First-principles data

3C-SiC (F-43m) with Cd on 1.56% of the Si sites (7.6×10²⁰ cm⁻³), periodic array of neutral dopants, at the undoped r2SCAN lattice, no spin-orbit coupling / r²SCAN (remark: not checked against measurements; the valence band edge is ill-defined) / calculated lowest minority-spin in-gap impurity band centre, E − E_VBM 0.36 eV / calculated low-energy edge of the first minority-channel impurity band in the forbidden gap, referenced to the valence band edge 0.19 eV / calculated top of the lowest impurity band in the minority-spin channel in the band gap, measured from the valence band maximum 0.82 eV / degree of occupation of the lowest minority-spin impurity band in the forbidden gap 91 % / share on Cd of the lowest minority-spin impurity band in the gap 20 % / contribution of the neighbors of Cd to the lowest minority-spin impurity band in the gap 41 %